Simulation summary

According to DFT-LDA, the (110) facet of cubic MgYNiCu (F$\bar{4}$3m) (11.4 Å thin film) has a density of states within about 0.2 eV of the Fermi level of 0.701 states/eV per atom.
According to r2SCAN+SOC, the (010) facet of monoclinic IrRhAl$_{4}$ (C2/m) (3.6 Å thin film) (remark: doubtful) has a density of states within about 0.2 eV of the Fermi level of 0.351 states/eV per atom.
According to vdW-DF3-opt2, a (10-10) film of Y3PdAl3Si2 (about 12 Å thick (on the ordered crystal's own axes), with La for the outermost Y) has a density of states within about 0.2 eV of the Fermi level of 0.326 states/eV per atom.
According to DFT (PBEsol), Sc2SiS (R-3m) has a density of states within about 0.2 eV of the Fermi level of 0.365 states/eV per atom, a mean Fermi velocity of 3.938 10⁵ m/s, a shear modulus (Hill average) of 37.60 GPa, a Young's modulus (Hill average) of 99.05 GPa, an elastic constant C11 of 120.9 GPa and an elastic constant C12 of 71.03 GPa.
At the HSE06 hybrid DFT level, the (001) facet of tetragonal Ca$_{4}$Sn$_{2}$N (I4$_{1}$/amd) (14.3 Å thin film) shows a density of states within about 0.2 eV of the Fermi level of 0.595 states/eV per atom.
At the r2SCAN+SOC level, cubic Ir$_{2}$ZnAl (Fm$\bar{3}$m) shows a density of states within about 0.2 eV of the Fermi level of 0.255 states/eV per atom and a mean Fermi velocity of 9.011 10⁵ m/s.
At the BLYP level, the (010) facet of monoclinic Zr$_{6}$N$_{5}$O (C2/m) (4.8 Å thin film) shows a density of states within about 0.2 eV of the Fermi level of 0.734 states/eV per atom.
According to HSEsol, tetragonal MgLaRhGe$_{2}$ (I$\bar{4}$m2) has a density of states within about 0.2 eV of the Fermi level of 0.296 states/eV per atom.